Calculated properties

Task: estimate the PBEsol ΔSCF on HSE06 geometries result for an O atom (bonded to 2 Si at 1.56 to 1.65 Å with an angle of 172°; 4.4 Å from the defect's centre; 4.6 Å into the amorphous SiO2 from the interface) at an O vacancy (charge -2; 2.0 Å into the amorphous SiO2 from the interface) in a stack of SiO2 on (11-20) 4H-SiC (remark: atoms' shifts narrowly missed their lab check; one small model of the interface; its carriers may lie in a trap of the stack's own; the defect has rebonded away from its first site; not converged with the cell's size).
Answer: O 1s core-level shift with respect to the mean binding energy in the interior of a-SiO2 without the defect -1.89 eV and initial-state O 1s CLS vs. the mean line of the defect-free a-SiO2 interior -1.82 eV

Q: What does DD-PBE0 on HSE06 geometries give for the Zr-vacancy pair (Zr(Hf)–V(O)) in monoclinic HfO2 [P2_1/c] (charge +1, spin 1/2, on the O site with 3 Hf at a mean 2.08 Å, about C1 symmetry, nucleus: Zr with 6 O at 2.03 to 2.24 Å, part of the defect and with the most spin) (remark: the isotropic part lacks core polarization)?
A: The Zr-91 spin-dipolar hyperfine constant A_dip (A∥ = A_iso + 2A_dip) is -14.6 MHz.

Q: What does r2SCAN give for Al substituting for Ga near the a-Al2O3/a-InGaZnO4 interface (6.3 Å into the amorphous InGaZnO4 from interface 1, at a site bonded to 4 O, Fermi level at the VBM of amorphous InGaZnO4, against fcc Al and α-Ga) (remark: one site in one model; not checked against measurements)?
A: The defect formation energy in charge state 0 is -2.79 eV.

Q: What does r²SCAN+rVV10 give for the reaction Sn-O + H2O → Sn-OH + H-O of one molecule with one Sn-O bond in a-SnO2 (single typical site: bond length 2.04 Å, Sn under attack with 7 O neighbors, departing O with 3 Sn neighbors and angles to the bond of 109° and 133°) (remark: a learned potential made the glass; rough, as the saddle's unstable mode wasn't resolved)?
A: The zero-point energy correction to the transition-state energy relative to the free gas and the empty glass is 0.08 eV.

Q: What does r²SCAN on PBEsol geometries give for Ge randomly substituted for Ta in Ta [Im-3m] (concentration of 12.0 per 100 host sites)?
A: The density of states at the Fermi level is 0.89 states/(eV atom).

Task: estimate the HSE06 on r²SCAN+rVV10 geometries result for tetragonal (P42/nmc) Hf0.5Zr0.5O2 with Sc on 9.38% of the cation sites and V on 9.38% of the cation sites (stress-free, one quasi-random Hf13Zr13Sc3V3O64 cell) (remark: not checked against measurements).
Answer: top of the occupied states relative to that of the polar Pca2_1 phase, anion-aligned -0.09 eV and conduction-band offset relative to the polar Pca21 phase (anion-aligned) 0.53 eV

Task: estimate the LAK on r²SCAN geometries result for an O atom (neighbours Ga at 1.83 Å (which has 4 O), Ga at 1.84 Å (4 O), Zn at 1.94 Å (4 O); 2.24 Å from the defect) at an O vacancy holding one H (charge +1; as H on metal; the missing O was bonded to 2 Ga and 1 Zn; nearest metals Ga at 1.6 Å, Zn at 2.4 Å, Ga at 2.4 Å, Ga at 3.1 Å and Ga at 3.1 Å) in non-crystalline Ga-Zn oxide of metal composition Ga:Zn = 2:1 (remark: such values missed their lab check; a learned potential made the glass).
Answer: ¹⁷O QCC (C_Q) 5.37 MHz and asymmetry parameter η of the electric field gradient tensor 0.48

Task: estimate the ωB97M-V/SMD//B3LYP-D4 result for zinc–oxygen bond breaking in Zn(OH)(H2O)2–OZn(OH)(H2O)2 on reaction with H2SO4 in water (cluster model of an oxide of indium, gallium, zinc or tin, for example IGZO or ITO) (3 additional explicit water molecules, 1 M preassociated etchant, incoming ligand binds to the metal first) (remark: this method missed its lab check; includes the metal's uptake of water; the metal may hold too few waters; forms with a further bridge, which can be much lower, were left out).
Answer: electronic energy of the second transition state (Zn–O bond breaking) with respect to the isolated reactants -173.7 kJ mol⁻¹

Q: What does r2SCAN give for intergranular diffusion of Si along the Σ13 (431)[-111] symmetric tilt grain boundary of bcc Mo (remark: this method missed its lab check)?
A: The energy of the segregated solute minus that at its most stable site in bulk Mo is -0.76 eV.

Q: What does ωB97M-V/SMD//B3LYP-D4 give for the first transition state in the aqueous cleavage of the Si-O bond of Si(OH)3-OGa(OH)2(H2O) (a cluster model of a silicate of Ga) by H3PO4 (3 further explicit waters, etchant at 1 mol/L, associative path; at this point: Si-O forms)?
A: The Si–O(leaving group) Wiberg bond index is 0.61, the IAO net charge q(Si) of the central atom is 1.90 e, the leaving-oxygen IAO charge is -0.84 e and the Wiberg index for the partially formed Si-O bond is 0.24.

Q: What does transition-state theory on RPBE with PBEsol's prefactor give for an individual Al ad-atom on Al(111) whose topmost layer has one in four atoms replaced by Co (remark: not checked against measurements; the adatom is partly embedded, or the surface buckles under it; the clean slab's structure differs between functionals; the added element's arrangement is assumed; the prefactor is assumed, and may be tenfold off)?
A: The adatom-surface atom exchange rate per path at 25 °C is 5.2e-07 s⁻¹, the adatom-surface atom exchange rate per path at 100 °C is 0.0036 s⁻¹, the adatom-surface atom exchange rate per path at 250 °C is 86 s⁻¹ and the adatom-surface atom exchange rate per path at 400 °C is 23000 s⁻¹.

Q: What does PBEsol ΔSCF on r²SCAN+rVV10 geometries give for an O atom (bonded to O, and to Si of the surface) of intact adsorbed O2 on clean p(2×2)-reconstructed Si0.5Ge0.5(100) surface with asymmetric dimers (surface concentration Γ = 0.82 nm⁻²) (remark: one random arrangement of the alloy; at best metastable, as a reacted form is lower; less sure, as electrons probably drifted into a level that the hole pulls down)?
A: The EB(O 1s) (adsorbate-free surface E_vac = 0, calibrated to one experimental line) is 536.52 eV.

Task: estimate the RPBE//rev-vdW-DF2 result for the reaction HCHO* → CH2* + O* on Ru(0001) precovered with 1.3 PhEt per nm² (1.59 nm² cell, PhEt: ethylbenzene) (remark: not checked against measurements).
Answer: reaction energy with each species adsorbed separately -1.06 eV

Q: What does G0W0@ωB97X-D3(BJ)//ωB97X-D3(BJ) give for gaseous SiF3(Me-amd) (name: (N,N'-dimethylacetamidinato)trifluorosilane)?
A: The vertical ionization energy from occupied level 13 (counted from the HOMO, degenerate levels as one) is 15.9 eV, the vertical ionization energy from occupied level 14 (counted from the HOMO, degenerate levels as one) is 16.3 eV, the vertical ionization energy from occupied level 15 (counted from the HOMO, degenerate levels as one) is 16.7 eV, the vertical ionization energy from occupied level 16 (counted from the HOMO, degenerate levels as one) is 16.8 eV, the vertical ionization energy from occupied level 17 (counted from the HOMO, degenerate levels as one) is 17.6 eV and the vertical ionization energy from occupied level 18 (counted from the HOMO, degenerate levels as one) is 17.6 eV.

Q: What does transition-state theory with Eckart tunneling on ωB97M-V//ωB97X-D3(BJ) give for the protolytic ligand substitution of GaF3(g) with CH3C(O)OH(g) that produces Ga(CH3C(O)O)F2(g) and releases HF(g) (remark: this method missed its lab check on rates; in ωB97M-V at 300 °C it's limited by collisions, so only an upper bound; overstated, as the saddle lies below the reactants)?
A: The log₁₀ of the second-order rate constant (cm³ molecule⁻¹ s⁻¹) in the infinite-pressure limit at 100 °C is -9.5, the log₁₀ of the second-order rate constant (cm³ molecule⁻¹ s⁻¹) in the infinite-pressure limit at 200 °C is -9.4, the log₁₀ of the second-order rate constant (cm³ molecule⁻¹ s⁻¹) in the infinite-pressure limit at 300 °C is -9.4 and the log₁₀ of the second-order rate constant (cm³ molecule⁻¹ s⁻¹) in the infinite-pressure limit at 400 °C is -9.4.

Q: What does r²SCAN+rVV10 on rescaled rev-vdW-DF2 geometries give for Zn on one N site 4.8 Å below the N-terminated ε-TaN(10-11) surface (remark: the same calculation in rev-vdW-DF2 missed its lab check on pure metals)?
A: The replacement energy of N by Zn, with solid Zn as the Zn source and gaseous NH3 minus 3/2 H2 as the N reservoir is 7.73 eV.

Task: estimate the PBEsol result for B diffusion along the Σ19 (116)[1-10] symmetric tilt grain boundary in bcc W (remark: the same calculation in r2SCAN missed its lab check).
Answer: relative stability of substitutional B (energy above the lowest-energy B state there) 0.94 eV and ΔE(B_i) relative to the most stable B state there 0.00 eV

Q: What does r2SCAN give for Cd impurity in titanium carbide (TiC) [Fm-3m] (chemical potentials bounded by the elemental phases or spontaneous vacancy formation, competing compounds not considered) (remark: this method missed its lab check; this route is in doubt)?
A: The Ti-rich equilibrium activation enthalpy of diffusion via V_Ti, with its most stable site as the zero of energy is 8.88 eV and the activation energy for Ti-vacancy-mediated diffusion at equilibrium under C-rich conditions, referenced to the most stable site is 6.48 eV.

Q: What does ωB97M-V/SMD//B3LYP-D4 with no outer waters give for the [Mn(CH2N5)(OH)(H2O)4] species in an aqueous medium (distorted octahedral, sextet, ligand bound by 1 ring N; ligand, in any protonation state: 5-aminotetrazolate)?
A: The Mn–N(ring) Wiberg bond index is 0.21, the Wiberg bond index (WBI) between Mn and the hydroxo ligand is 0.31, the lowest Wiberg index between manganese and an aqua ligand is 0.08 and the maximum Mn–OH₂ Wiberg bond index is 0.14.

Q: What does r²SCAN with a full core hole give for an O atom (of a hydroxyl; neighbours Ga at 1.98 Å (which has 4 O), Zn at 2.05 Å (4 O), In at 2.23 Å (6 O); H at 1.023 Å; 1.02 Å from the defect) at interstitial H (charge +1; as a hydroxyl; nearest metals Zn at 2.4 Å, Ga at 2.5 Å, In at 2.6 Å, In at 2.8 Å and In at 2.9 Å) in amorphous oxide with a metal composition of In:Ga:Zn = 4:1:1 (remark: such values missed their lab check; a learned potential made the glass)?
A: The E_onset(with defect) − E_onset(without defect) for the same atom's O K-edge absorption is 1.88 eV and the centre-of-gravity shift of the O K-edge absorption spectrum with respect to the same atom in the defect-free cell is 1.20 eV.

Task: estimate the HSE06//r²SCAN+rVV10 result for a single Ag adatom on the hydroxylated (0001) surface of α-Al2O3, 15.3 bridging OH groups per square nanometre (remark: the same calculation in r2SCAN+rVV10 missed its lab check on barriers).
Answer: lowest hopping diffusion barrier 0.175 eV and activation energy for surface diffusion by hopping, second-lowest-barrier direction 0.223 eV

Task: estimate the RPBE//r²SCAN+rVV10 result for the reaction O-H* + O-Ta(NMe2)4* → (O)2Ta(NMe2)3* + HNMe2 (later ligand exchange; following O-H* + Ta(NMe2)5 → O-Ta(NMe2)4* + HNMe2; the grafted Ta is bonded to one O of the surface) on hydroxyl-covered (0001) face of hexagonal La2O3 with an areal density of 10.0 OH nm⁻² (slab model with a 1.20 nm² lateral cell) (remark: r2SCAN+rVV10 missed its lab check on barriers).
Answer: forward reaction barrier, Ea,fwd 0.54 eV and reverse activation barrier, largest minimum-to-saddle rise 0.41 eV

Task: estimate the PBEsol on HSE06 geometries result for an N dangling bond (backed by three Ga) (charge -1; 0.8 Å into the GaN from the interface; nearest its centre are N at 0.0 Å, Ga at 1.8 Å and Ga at 1.8 Å) in a stack of SiO2 on GaN(1-100) (remark: atoms' shifts narrowly missed their lab check; one small model of the interface).
Answer: defect-induced O 1s core-level binding-energy shift without final-state effects, for an individual atom 3.6 Å from the defect centre -0.58 eV

Task: estimate the LC-ωPBE-D3(BJ)/SMD//B3LYP-D4 with no outer waters result for the reaction [Ir(H2O)6]³⁺ + C3H3N2⁻ ⇌ [Ir(C3H4N2)(OH)(H2O)4]²⁺ + H2O in aqueous solution (ligand, in any protonation state: pyrazole) (remark: the same calculation in ωB97M-V/SMD missed its lab check; the method's mean absolute error on like measurements is 10.4 log units).
Answer: log K for binding at 25 °C 36.1

Q: What does RPBE give for Ru segregant at the Al-terminated Ir(111)/α-Al2O3(0001) coincidence interface (Γ = 1/0.77 atoms/nm², 3:1 interface supercell, twisted by 30°, Al2O3 lattice strained -1.1% and -1.1%) (remark: the same calculation in r2SCAN missed its lab check; an idealized interface, with no sites tried inside the Al2O3; the cell's two interfaces act on each other across the thin layer)?
A: The Rice-Wang change in work of separation per solute atom, solute on the Ir fracture surface (negative if embrittling) is 0.03 eV.

Task: estimate the optB86b-vdW result for a bilayer of GaSe-type Ga2SeTe (Se-Ga-Ga-Te from the bottom) on SnSe2 midway between AbC AbbA and AbC BccB stacking (bottom-up stacking notation, uppercase anions, strained into a commensurate 1×1 cell) (remark: not checked against measurements; rough, as the gap is nearly or fully closed; sensitive to the choice of valence shells).
Answer: energy relative to AbC AbbA stacking 25.63 meV per unit cell and d_int (distance between the layers' facing atomic planes) 3.191 Å

Q: What does r²SCAN+rVV10//rev-vdW-DF2 give for CH2C(O)CHCCH adsorbed on the (100) facet of NiAl with Al as the terminating layer (remark: the same calculation in rev-vdW-DF2 missed its lab check)?
A: The ΔEf (vs. CH4(g), H2O(g), H2(g)) is 3.81 eV.

Task: estimate the PBEsol + Landauer transport result for H at the coherent twin boundary of a Σ3 (111)[1-10] symmetric tilt bicrystal of fcc Ir (interstitial solute, areal density 5.21 nm⁻²) (remark: the same calculation in r2SCAN missed its lab check on pure metals' clean boundaries; the solute hardly binds there; the solute's site lies off the boundary plane; may not be converged).
Answer: solute-induced increase in specific grain boundary resistance 0.0251 fΩ m², resistance–area product (RA) 0.122 fΩ m², electron reflection coefficient R (mean) 18.9 % and Landauer conductance per unit cross-sectional area 1.551 ×10¹⁵ S/m²

Task: estimate the HSE06 result for Si on In's site next to a vacancy of In in zinc-blende InP [F-43m] (charge -1, spin 1/2, about C1 symmetry, nucleus: P with 4 In at 2.56 to 2.60 Å, 4.05 Å from the atom with the most spin) (remark: the isotropic part lacks core polarization).
Answer: weakest principal phosphorus-31 hyperfine coupling 20.4 MHz, ³¹P hyperfine parameter Ayy (principal value of intermediate magnitude) 21.2 MHz and largest-magnitude principal value of the ³¹P hyperfine tensor 65.8 MHz

Q: What does r²SCAN+rVV10 give for the Pt(111)/w-Al0.67Sc0.33N(0001)/Pt(111) capacitor in short circuit (8 cation planes thick, ordered alloy with zigzag chains of the rarer cation, fcc Pt strained to fit the film, abrupt single-domain model, polarized from bottom to top, with one added H atom in the layer of cation plane 7 from the bottom, one per 55 Å², neutral cell) (remark: not checked against measurements)?
A: The dNN(H–Sc) for the added H, after relaxation is 2.18 Å, the dNN(H–N) for the added H, after relaxation is 1.03 Å and the dNN(H–Al) for the added H, after relaxation is 2.10 Å.

Task: estimate the LDA on r²SCAN+rVV10 geometries result for a shorted capacitor of polar (Pca21) Hf0.5Zr0.5O2 (001) on Ti-ended TiN(111) and under Ir(111) (8 cation planes thick, ordered alloy, rock-salt TiN and fcc Ir strained to fit the film, abrupt single-domain model, polarization counted from cubic fluorite) (remark: not checked against measurements; the top electrode is strained by up to 6.9%; such voltages were far off in lab checks, mostly with the wrong sign).
Answer: built-in voltage Vbi (top minus bottom electron barrier, D = 0) 1.46 V

Task: estimate the PBEsol (partly with r²SCAN force constants) + T-matrix result for a substitutional Mn impurity at the Si site (Mn(Si)) in zinc-blende SiC (net charge: +1, number of unpaired electrons: 2) (remark: not checked against measurements; the defect's scattering is probably a little low; a charged defect's resonance can depend on the cell's size; leaves out scattering by the defect's spin or reorientation; from a small supercell, whose images affect the defect strongly).
Answer: first (lowest) phonon-scattering resonance frequency, from phase shifts, whether sharp or broad 6.9 THz